| compound | case | functional | Si-N bond distance (bond to the leaving group) [Å] | imaginary frequency magnitude [1/cm] | Si···F distance for the bond being formed [Å] | angle θ between the incipient bond and the bond to the leaving group (LG) [deg] |
|---|---|---|---|---|---|---|
| first transition state in the aqueous cleavage of the Si-N bond of Si(NHSiH3)2(NH2)-NHSiH3 (a cluster model of silicon nitride) by F⁻ with NH4⁺ | 3 further explicit waters, etchant at 1 mol/L, its parts already together, associative path; at this point: Si-F forms | B3LYP-D4/C-PCM | 1.712 | 124 | 2.263 | 80 |